Compound & Space group & Case & Method & Remark & Result \\
\hline
Li₂CaAg₂P₂ & R-3m & -2.4% equibiaxial strain in (10-10) & r²SCAN & - & density of states within about 0.2 eV of the Fermi level 0.071 states/eV per atom; energy relative to the unstrained cell 7.680 meV/atom; mean in-plane stress, positive in tension -2.840 GPa \\
PbHgSeTe & P3m1 & - & r²SCAN & doubtful: the gap is so narrow that the bands may be inverted & hole mass (harmonic mean over directions) 0.392 m_e \\
SrAl₂SnO₆ & P4/mmm & - & r²SCAN & - & volume 10.2 Å³/atom \\
CH₆N₄O₄ & P2₁/c & 6 GPa & HSE06+D3 & - & calculated smallest direct gap 3.306 eV \\
elpasolite Cs₂NaYbCl₆ & - & (001) in-plane biaxial strain of +2.4%, no out-of-plane cell relaxation & r²SCAN & doubtful & hole mass (harmonic mean over directions) 1.928 m_e \\
Fe6InGaB & P-6 & spins ferromagnetic & DFT-LDA & - & density of states within about 0.2 eV of the Fermi level 0.860 states/eV per atom; spin polarisation near the Fermi level -43.21 %; largest spin moment on one atom 2.297 μB \\
BaTa₄C₆ & P4/mmm & - & GGA-PBEsol & - & formation energy 0.57 eV/atom \\
Pd₃Si₄ & C2/m & (001) in-plane biaxial strain of +2%, no out-of-plane cell relaxation & GGA-PBEsol & doubtful & energy relative to the unstrained cell 11.81 meV/atom \\
Mo₃Sb & Pm-3n & - & SCAN & - & density of states within about 0.2 eV of the Fermi level 0.654 states/eV per atom \\
NpP₂ & P4/nmm & - & PET-OMat-S (machine-learned potential) & - & shear modulus (Hill average) 54.97 GPa; Young's modulus (Hill average) 138.8 GPa; elastic constant C11 183.5 GPa; elastic constant C12 96.79 GPa; elastic constant C13 42.77 GPa; elastic constant C33 160.8 GPa \\
In₃Al₂PSb₄ & C2 & (001) in-plane biaxial strain of +3%, no out-of-plane cell relaxation & HSE & - & electron effective mass 0.05 m_e \\
GdCuF₆ & R-3m & in the LaCuF₆ lattice & r²SCAN & - & magnetic moment 1.12 μB/atom \\
Au₁₂Sn₃Sb & Fmm2 & - & SOGGA & - & density of states within about 0.4 eV of the Fermi level 0.277 states/eV per atom \\
V₆NO & R-3 & - & vdW-DF-cx & - & density of states within about 0.2 eV of the Fermi level 0.846 states/eV per atom \\
Hf4MgC2As & P-6m2 & - & PET-OMat-S (machine-learned potential) & - & volume 17.1 Å³/atom \\
Na₂Cu₂CrTe₄ & C2/m & - & r²SCAN+rVV10 & doubtful: it includes the strain energy of another functional's geometry & formation energy -0.53 eV/atom \\
LiAgB₂S₄ & I-4 & - & RPA@r²SCAN & - & formation energy -0.73 eV/atom \\
CdNi5 & P-62m & - & MS-PBEl & doubtful: it includes the strain energy of another functional's geometry & formation energy 0.16 eV/atom \\
Nb₄Mn₃Fe & Pmmm & -1.6% equibiaxial strain in (010) & GGA-PBEsol & - & lattice constant a 2.983 Å; lattice constant b 4.352 Å; lattice constant c 8.396 Å; density 9.024 g/cm³; mean distance to the nearest neighbour 2.572 Å; shortest distance from Mn to its first shell of neighbours 2.568 Å \\
LiYPo2 & R-3m & - & HSE & - & calculated smallest direct gap 2.523 eV \\
AgCuZnSnSe₄ & C2 & ordered C2 structure & PET-OMat-S (machine-learned potential) & - & transverse speed of sound in a polycrystal 1.846 km/s; elastic Debye temperature 209.5 K \\
Mn₃ZnSeTe₃ & P3m1 & - & GGA-PBEsol & - & calculated band gap 0.00 eV \\
In₂S₂Te & R3m & - & rev-vdW-DF2 & - & density of states within about 0.2 eV of the Fermi level 0.281 states/eV per atom; shear modulus (Hill average) 12.01 GPa; Young's modulus (Hill average) 32.26 GPa; elastic constant C11 65.82 GPa; elastic constant C12 39.93 GPa; elastic constant C13 20.04 GPa \\
La₃Sc₂In₂N₇ & I4/mmm & - & r²SCAN & - & density 6.507 g/cm³; mean distance to the nearest neighbour 2.259 Å; lattice constant a 3.515 Å; lattice constant c 34.46 Å; mean distance from the La site to its 6 nearest neighbours 2.572 Å \\